At the HSE level, an O atom (bonded to 3 Zn at 1.97 to 2.10 Å and 1 In at 2.10 Å; 2.9 Å from the defect's centre; 2.9 Å into the amorphous InGaZn4O7 from the interface) at an O vacancy with added N (charge -1; 2.1 Å into the amorphous InGaZn4O7 from the interface) in a stack of amorphous InGaZn4O7 with an amorphous Al2O3 overlayer (remark: one small model of the interface) shows a ground-state O partial charge from intrinsic atomic orbitals of -1.24 e.

At the HSE06 on HSE06+D3(BJ) geometries level, an O atom (bonded to 1 H at 0.96 Å and 2 Hf at 2.07 to 2.19 Å; 2.6 Å from the defect's centre; 1.6 Å into the amorphous HfO2 from the interface) at interstitial H (charge -1; 1.2 Å into the amorphous HfO2 from the interface) in a stack of amorphous HfO2 on monolayer WSe2 (remark: one small model of the interface) shows a ground-state O partial charge from intrinsic atomic orbitals of -0.75 e.